Simulation summary

crystal, space group, functional, mean phonon frequency [cm⁻¹], TD derived from the average phonon frequency [K], largest gap in the vibrational density of states (VDOS) [cm⁻¹], phonon zero-point energy EZP [meV per atom], specific heat capacity at constant volume cV (T = 298 K) [J/(g K)]
MgRuO₄, P2/c, r²SCAN, 395, 757, 48, 73.4, 0.579